Ag1 Al1 As1 Cl7 in P63mc, #186 was studied in HISS, where its band gap calculated with HISS equals 4.66 eV and its theoretical Eg^dir − Eg (HISS) equals 0.00 eV.

Cl3 Rh1 Te6 in R-3c, #167 was studied in HISS, where its band gap calculated with HISS equals 1.92 eV and its theoretical Eg^dir − Eg (HISS) equals 0.11 eV.

Within HISS, copper iodide in C2/m, #12 is found to have a band gap calculated with HISS of 0.77 eV and a theoretical Eg^dir − Eg (HISS) of 0.00 eV. Measurements on CuI (F-43m) find a band gap of 2.95 eV (298 K).

Within HISS, Fe1 H4 Mg1 O4 in P-3m1, #164 is found to have a band gap calculated with HISS of 4.39 eV and a theoretical Eg^dir − Eg (HISS) of 0.31 eV.

half-Heusler LiMgSb in F-43m was studied in HISS, where its band gap calculated with HISS equals 1.87 eV and its theoretical Eg^dir − Eg (HISS) equals 0.96 eV.

Within HISS, Pt4 Sb4 Zr3 in I-42m, #121 is found to have a band gap calculated with HISS of 1.58 eV and a theoretical Eg^dir − Eg (HISS) of 0.42 eV.